At the rigid-ion Morse (force field) level, the (001) surface of Ca2MgO3 in Immm (19.5 Å film) shows an E_surf of 1.51 J m-2.
According to LDA (VWN), the LaAu2ZnGa2 (11-20) surface in P-3m1, no. 164 (t_film = 8.7 Å) (remark: doubtful: it includes the strain energy of another functional's geometry) has an E_surf of 1.20 J m-2.
At the r²SCAN+SOC level, the (11-20) surface of SrLaAg2Ge2 in P-3m1 (9.1 Å film) (remark: doubtful: it includes the strain energy of another functional's geometry) shows an E_surf of 1.08 J m-2.
According to MACE-MPA-0 (machine-learned potential), the La3Cu4P4O2 (101) surface in I4/mmm, no. 139 (t_film = 7.9 Å) has an E_surf of 0.89 J m-2.